Calculated properties

MgCr2S4 (space group Fd-3m) was studied in r2SCAN, where its magnetic moment per atom equals 0.86 μB/atom.
Within r2SCAN, Cu6ScO8 (space group Fm-3m, #225) is found to have a magnetic moment per atom of 0.06 μB/atom.
Within r2SCAN, Sr2Cu(OH)6 (space group P21/c, #14) is found to have a magnetic moment per atom of 0.00 μB/atom.
Within r2SCAN+rVV10, Zn(O2)F2 (space group P2/c, #13) is found to have a magnetic moment per atom of 0.00 μB/atom.